DFT results

Calculations on the (100) facet of AlAs2In2P (space group No. 119) (4.2 Å film) with PET-OMAD-S (machine-learned potential) yield a surface energy of 0.6 J/m².